Crystal  Symmetry  System  Theory  Remark  Result
La₂NiZnC  P4/mmm  -  r2SCAN meta-GGA  -  lattice constant a 5.394 Å; lattice constant c 3.632 Å; density 6.504 g/cm³; mean distance to the nearest neighbour 2.455 Å; mean distance from C to its 2 nearest neighbours 1.816 Å
W₅Mo₄  I4/mmm  -2% biaxial strain parallel to (100)  PET-OMAD-S (machine-learned potential)  without LO-TO splitting  highest zone-center phonon frequency 259 cm-1